Computed values

DFT-HSE06 gives Ag₂ZnGeS₂Te₂ in Fmm2, no. 42 a computed direct band gap of 0.396 eV.

HISS gives TiZn in P4/nmm, no. 129 (at the lattice parameters of TiAg) a lowest optical-branch frequency at the BZ center (negative for an imaginary mode) of 99.33 1/cm.

rigid-ion Morse (force field) predicts that lithium metastannate in Cmmm, no. 65 (uniaxially strained by +1.2% along [100]) has a volume of 10.5 A^3/atom.

PET-OMat-S (machine-learned potential) gives Mn8SeTe7 in P3m1 (remark: not the ground state) a K_0 of 38 GPa.

DFT-HSE06 gives NiZnF4 in I-4 (remark: doubtful: it includes the strain energy of another functional's geometry) a formation energy per atom of -2.08 eV/atom.

DFT-r2SCAN gives Mg₃Pd₄Zn₂ in P3̄m1, no. 164 a density of states within about 0.2 eV of the Fermi energy of 0.302 states/eV per atom.

RPA@r²SCAN gives Sc₂PdAg in P4/mmm, no. 123 a formation energy per atom of -0.58 eV/atom.

DFT-PBEsol gives Mg₅InAl in P4/mmm, no. 123 a stiffness matrix element C44 of 23.88 GPa, a ν_VRH of 0.302, a longitudinal sound speed in the polycrystalline material of 4.882 km s⁻¹, a shear sound speed (polycrystalline) of 2.601 km s⁻¹ and an elastic Debye temperature θ_D of 303.9 K.

DFT-r2SCAN gives rubidium hexabromotellurate(IV) in I4/m, no. 87 (remark: without LO-TO splitting) a highest phonon wavenumber at q = 0 (without LO–TO splitting) of 190 1/cm.

DFT-r2SCAN gives V₅Mo₂ in R3̄m, no. 166 a volume of 13.9 A^3/atom.

DFT-HSE06 predicts that Zr₃Al in Pmmn, no. 59 has a computed E_gap of 0.00 eV. Experiment gives Zr3Al (Pm-3m) a band gap of 0 eV (a metal, no gap).

DFT-r2SCAN predicts that Zr₂Nb₂CN in P3m1, no. 156 has a mass density of 7.177 g/cm³, a ⟨d_NN⟩ of 2.226 Å, a unit-cell parameter a of 3.199 Å, a unit cell dimension c of 10.29 Å and a mean distance between the zirconium site and the 3 closest atoms of 2.287 Å.

DFT-r2SCAN predicts that Be₃Mn₃Se₄Te₂ in P3m1, no. 156 (remark: not the ground state) has a volume of 23.0 A^3/atom.

DFT-r2SCAN predicts that Cu₂ZnSnSeTe₃ in Cm, no. 8 has a distance from selenium to the closest atom in its first coordination shell of 2.424 Å and a d_max from Se to its first coordination shell of 2.627 Å.

DFT-PBEsol gives Nb₃Al₅As in C2, no. 5 a lowest optical-branch frequency at the BZ center (negative for an imaginary mode) of 87.04 1/cm.

r²SCAN+D4+SOC predicts that B₃GaP₄ in P3m1, no. 156 has a density of states within about 0.2 eV of the Fermi energy of 0.065 states/eV per atom.

DFT-r2SCAN gives half-Heusler TiIrAs in F-43m (-1% biaxial strain in the (001) plane) a volume of 17.0 A^3/atom.

LAK predicts that ZnHg₃S₄ in P4̄3m, no. 215 (remark: doubtful: it includes the strain energy of another functional's geometry) has an E_mix (ref. ZnS and HgS, both F4̄3m) of 13.34 meV per atom.

MS2 predicts that TiVGeSi₃ in C2, no. 5 has a density of states within about 0.2 eV of the Fermi energy of 0.319 states/eV per atom.

MACE-MPA-0+D3(BJ) (machine-learned potential) predicts that Sr₂LaNbO₆ in C2/m, no. 12 has a lowest optical-branch frequency at the BZ center (negative for an imaginary mode) of -37.64 1/cm.

DFT-PBEsol predicts that TiNb₄ in C2/m, no. 12 (remark: without LO-TO splitting) has a highest phonon wavenumber at q = 0 (without LO–TO splitting) of 191 1/cm.

DFT-r2SCAN gives SrGeSeO₆ in P312, no. 149 (remark: doubtful) a m_h* (harmonic average over directions) of 4.798 m0.

PET-OMat-S (machine-learned potential) predicts that LuScB2O6 in R-3 (+0.5% uniaxial strain along [0001]) has a total energy per atom referenced to zero strain of 0.113 meV per atom and a σ_uniaxial (tensile > 0) of 0.680 GPa.

MACE-MPA-0 (machine-learned potential) predicts that LiSc₂TaO₆ in R3, no. 146 (+0.75% (0001) biaxial strain) (remark: without LO-TO splitting) has a highest phonon wavenumber at q = 0 (without LO–TO splitting) of 722 1/cm.